DFT results

trigonal MgCd3STe3 [P3m1], (11-20) face, 4.5 Å slab
functional: DFT-PBEsol
ionization potential (IP): 5.68 eV

BaCuMnSe3 [Cmcm], (110) surface, 3.8 Å film
functional: DFT-r2SCAN
ionization potential (IP): 4.62 eV

orthorhombic La2STe2 [Cmc21], (100) face, 9.0 Å slab
functional: DFT-r2SCAN
ionization potential (IP): 4.64 eV

SrGaAlSe4 [P4/nbm], (100) surface, 15.3 Å film
functional: HISS
ionization potential (IP): 7.04 eV

orthorhombic GaAlSb2 [Pmn21], (100) face, 17.3 Å slab
functional: DFT-PBEsol
ionization potential (IP): 4.65 eV

monoclinic Mo4S5Se2Te [Pm], sheet, 1L nanosheet
functional: SCAN+rVV10
remark: doubtful
ionization potential (IP): 5.49 eV

rhombohedral MgPb3S4 [R-3m], (11-20) face, 6.1 Å slab
functional: DFT (LDA)
ionization potential (IP): 4.89 eV

cubic Cs2TlMnCl6 [Fm-3m], (110) face, 7.5 Å slab
functional: DFT (LDA)
ionization potential (IP): 5.56 eV

tetragonal Cd5SSe4 [I-4m2], (100) face, 8.5 Å slab
functional: r²SCAN+rVV10
ionization potential (IP): 6.02 eV

MgCN2 [I-42d], (110) surface, 6.3 Å film
functional: DFT-PBEsol
ionization potential (IP): 6.50 eV

CuV2F12, O substituting for F (site 6 of 6) in a sheet, 8.33% O
functional: DFT-HSE06
remark: doubtful
ionization potential (IP): 9.62 eV

AlSiO3, (10-10) film, approximately 8 Å thick, indexed in the ordered unit cell, with S on the outermost O sites
functional: N12-SX
ionization potential (IP): 6.33 eV

rhombohedral AgSCO3F3 [R-3], sheet, 1L nanosheet
functional: TASK
ionization potential (IP): 6.91 eV

CaMgGe [Pnma], (001) surface, 8.3 Å film
functional: HSEsol+SOC
ionization potential (IP): 2.71 eV

baryte (BaSO4), (001) face, 3.6 Å slab
functional: DFT-HSE06
ionization potential (IP): 7.53 eV

orthorhombic CdZnSe2 [Pmn21], (100) face, 8.2 Å slab
functional: rev-vdW-DF2
ionization potential (IP): 5.97 eV